Simulation summary

Within harmonic transition-state theory on r2SCAN+rVV10//rev-vdW-DF2, the bond scission of adsorbed AlI2 that gives AlI* and I* on molybdenum (321) (remark: the same calculation in rev-vdW-DF2 missed its lab check on barriers; a bond is so stretched that an adsorbate may be little more than its pieces; no saddle, as the path falls straight to the products) is found to have a log10 of the forward rate constant in s⁻¹ (200 °C) of 12.0, a log10 of the forward rate constant in s⁻¹ (300 °C) of 12.0 and a log10 of the forward rate constant in s⁻¹ (400 °C) of 12.0.
Within harmonic transition-state theory on r2SCAN+rVV10//rev-vdW-DF2, the reaction cyclo[CH2CH2CH2CH2CHCH]* → cyclo[CH2CH2CH2CHCHCH]* + H* on Ru(10-15) (remark: the same calculation in rev-vdW-DF2 missed its lab check on barriers) is found to have a log10 of the forward rate constant in s⁻¹ (200 °C) of 13.0, a log10 of the forward rate constant in s⁻¹ (300 °C) of 13.1, a log10 of the forward rate constant in s⁻¹ (400 °C) of 13.1, a log10 of the backward rate constant in s⁻¹ (300 °C, per site at unit coverages) of 6.2 and a log10 of the reaction probability per collision from the gas (300 °C) of 0.0.
the bond scission of adsorbed CH2CHCO that gives CH2CCO* and H* on rhodium (111) was studied in harmonic transition-state theory on rev-vdW-DF2 (remark: this method missed its lab check on barriers), where its log10 of the forward rate constant in s⁻¹ (200 °C) equals 6.4, its log10 of the forward rate constant in s⁻¹ (300 °C) equals 7.7, its log10 of the forward rate constant in s⁻¹ (400 °C) equals 8.7 and its log10 of the backward rate constant in s⁻¹ (300 °C, per site at unit coverages) equals 7.5.
Within harmonic transition-state theory on rev-vdW-DF2, HCOOH* dissociation into HCO* and OH* on Ir(111) (remark: this method missed its lab check on barriers) is found to have a log10 of the forward rate constant in s⁻¹ (200 °C) of 7.9, a log10 of the forward rate constant in s⁻¹ (300 °C) of 8.6, a log10 of the forward rate constant in s⁻¹ (400 °C) of 9.0, a log10 of the backward rate constant in s⁻¹ (300 °C, per site at unit coverages) of 10.0 and a log10 of the reaction probability per collision from the gas (300 °C) of -1.9.